Q: What does PBEsol give for Au$_{2}$GeP$_{2}$ (No. 63) (remark: doubtful: it includes the strain energy of another functional's geometry)?
A: The enthalpy of formation is 0.01 eV atom⁻¹.

Task: estimate the PBE result for BiFe$_{2}$AlO$_{6}$ (No. 146).
Answer: enthalpy of formation -1.59 eV atom⁻¹

Q: What does PBE give for Li$_{2}$BiSbTe$_{4}$ (No. 51)?
A: The enthalpy of formation is -0.41 eV atom⁻¹.

When BeS (F-43m) is measured, the formation enthalpy is -56.1 kcal/mol (298 K).
Q: What does PBEsol give for zinc blende beryllium sulfide (No. 216)?
A: The enthalpy of formation is -1.10 eV atom⁻¹.

Q: What does SevenNet-l3i5 (machine-learned potential) give for ScSiGeNbO$_{8}$ (No. 119)?
A: The enthalpy of formation is -2.54 eV atom⁻¹.

Q: What does r2SCAN give for Be$_{3}$Cd$_{2}$Zn$_{2}$S$_{7}$ (No. 160) (remark: doubtful: it includes the strain energy of another functional's geometry)?
A: The enthalpy of formation is -0.92 eV atom⁻¹.

Task: estimate the PBE result for NdV$_{6}$Co$_{6}$ (No. 191).
Answer: enthalpy of formation -0.09 eV atom⁻¹

Task: estimate the MACE-MPA-0 (machine-learned potential) result for titanium orthosilicate (TiSiO$_{4}$) (No. 4).
Answer: enthalpy of formation -3.05 eV atom⁻¹

Task: estimate the PBE result for CoAgSn$_{2}$ (No. 31).
Answer: enthalpy of formation 0.11 eV atom⁻¹

Task: estimate the MACE-MPA-0 (machine-learned potential) result for MoRh$_{3}$ (No. 221).
Answer: enthalpy of formation -0.19 eV atom⁻¹

Q: What does LDA give for CuSnO$_{2}$ (No. 129)?
A: The enthalpy of formation is -1.07 eV atom⁻¹.

Task: estimate the SevenNet-l3i5 (machine-learned potential) result for a sheet of NaF2.
Answer: enthalpy of formation -1.67 eV atom⁻¹